Computed values

- Zr₃CuAl₃Si₂ (101̄0) surface (P6̄2m), slab thickness = 17.4 Å: HSE06 calculated bandgap 0.00 eV
- Zr₂NbCN₂ (112̄0) surface (P3̄m1), slab thickness = 9.6 Å: HSE06 calculated bandgap 0.00 eV